Computed values

Li4NI in R-3m by PBEsol -> mean electron mass 0.37 electron masses
HgTlAs3O6 in R3 by PBEsol -> mean electron mass 0.90 electron masses
ZrAuAl in F-43m by LAK -> mean electron mass 0.48 electron masses
NaScCuAgCl6 in R3 by BEEF-vdW (remark: doubtful) -> mean electron mass 3.17 electron masses
CaPb3Ga4O10 in P1 by WC -> mean electron mass 0.40 electron masses
ZnIn2SnO6 in R3 by r²SCAN+rVV10 -> mean electron mass 0.20 electron masses
Pb3ZnSTe3 in Amm2 by r2SCAN -> mean electron mass 0.24 electron masses
K2SiF2Cl4 in C2/m by r²SCAN+D3(BJ) -> mean electron mass 0.63 electron masses
YIn2BiSeS3 in Pm by r2SCAN (remark: doubtful) -> mean electron mass 0.30 electron masses
ordered Lu2Se2.5S0.5 in P-1 by r2SCAN (remark: doubtful) -> mean electron mass 0.42 electron masses
Cs3Bi3Te2SSe3 in Cm by rMS-RPBEl -> mean electron mass 0.20 electron masses
AgCuZnTiSe4 in I-4 by HSE06 -> mean electron mass 0.71 electron masses
Cs2AcLaSe2S2 in P2/m by PBEsol -> mean electron mass 0.54 electron masses
Ba2MgS2Cl2 in I4/mmm by PBEsol -> mean electron mass 0.85 electron masses
Lu3InGaN5 in Imm2 by r2SCAN -> mean electron mass 0.58 electron masses
ZnAl2SeTe3 in P1 by r²SCAN+SOC -> mean electron mass 0.23 electron masses
KSnH in P2_1/m by r2SCAN -> mean electron mass 0.16 electron masses
Be4MgSe4Te in Imm2 by mBEEF -> mean electron mass 0.43 electron masses
SrCaRuH6 in F-43m by LDA -> mean electron mass 0.66 electron masses
LiIrS2 in P-3m1 by PBEsol (remark: doubtful) -> mean electron mass 0.42 electron masses
Sr3PbSe4 in P4/mmm by r2SCAN -> mean electron mass 0.20 electron masses
orthorhombic perovskite yttrium indate by HSE06 -> mean electron mass 0.38 electron masses
K2YScTe4 in P2/m by r2SCAN (remark: doubtful) -> mean electron mass 0.64 electron masses
La3YO8 in Cm by LDA -> mean electron mass 1.29 electron masses